Simulation summary

* Ga4CuRh3 (100) (I4/mmm, #139), 10.1 Å thin film: r²SCAN electron work function 4.83 eV
* RuAg (11-20) (R-3m, #166), 6.8 Å thin film: PBEsol electron work function 4.52 eV
* Y3AsS2 (11-20) (P-3m1, #164), 9.8 Å thin film: r²SCAN electron work function 2.83 eV
* PdFeNb2 (110) (P4/mmm, #123), 4.0 Å thin film: HSE06 electron work function 4.36 eV
* PtZr2Ge2 (100) (P4/mbm, #127), 9.8 Å thin film: PBEsol electron work function 3.63 eV
* CuCo3 (110) (P4/mmm, #123), 3.5 Å thin film: HSE06 (remark: doubtful) electron work function 4.01 eV
* Ru2TiGe, (110)-cut slab, ~8 Å thick, outermost Ge replaced by Sn: HSE06 electron work function 4.27 eV
* Ge2Si7C (11-20) (R3m, #160), 7.5 Å thin film: r²SCAN electron work function 4.66 eV